Simulation summary

Crystal & Symmetry & System & Functional & Total spin-up minus spin-down population of the C atoms [electrons] & Total spin-up minus spin-down population of the Si atoms [electrons] \\
\hline
4H-SiC & P6$_3$mc, No. 186 & interstitial carbon adjacent to carbon on the silicon site (C$_{i}$–C$_{Si}$), polytype: 4H, site: Si (k), charge: +1, electron spin: 1/2, symmetry: ~Cs & HSE06 hybrid DFT & 0.81 & 0.19 \\